Calculated properties

According to r2SCAN+rVV10, an O atom (in C3H5O2; bonded to C, and to Hf of the surface; one of 2 alike) of reacted EtCOOH (split into C3H5O2 (on Hf) and H (on O)) on hydroxylated (1̄11) face of monoclinic-phase HfO₂ bearing 2.3 terminal and 2.3 bridging OH groups per square nanometer (adsorption density 0.76 nm⁻²) (remark: other products may be lower) has a bond length O-C of 1.26 Å, a bond length O-Hf (to the surface) of 2.20 Å and a height above the adsorbate-free surface's top heavy atom of 0.3 Å. At the r2SCAN+rVV10 level, an O atom (in CO; bonded to C) of the adsorbed product of the step Ru(dmbd)(CO)3 → Ru(dmbd)(CO)2* + CO* (dmbd = 2,3-dimethylbutadiene) on bare, unpassivated (100) TiN (adsorption density 0.86 nm⁻²) (remark: the product may have lower forms) shows a bond length O-C of 1.14 Å and a height above the adsorbate-free surface's top heavy atom of 3.1 Å. According to r2SCAN+rVV10, an O atom (in CH3O; bonded to C, and to 3 Mo of the surface) of the adsorbed product of the step MeOH → OMe* + H* (MeOH dissociates at a bond to H) on Mo(110), with half a layer of O in threefold hollows (2×1) (coverage 0.89 per nm²) (remark: the product may have lower forms) has a bond length O-C of 1.44 Å, a shortest bond length O-Mo (to the surface) of 2.08 Å, a longest bond length O-Mo (to the surface) of 2.22 Å and a height above the adsorbate-free surface's top heavy atom of 0.3 Å. At the r2SCAN+rVV10 level, an O atom (bonded to C, and to Si of the surface) of intact adsorbed CO2 on adsorbate-free Si(100) with buckled Si-Si dimers in a p(2×2) arrangement (adsorption density 0.85 nm⁻²) shows a bond length O-C of 1.38 Å, a bond length O-Si (to the surface) of 1.73 Å and a height above the adsorbate-free surface's top heavy atom of 1.3 Å.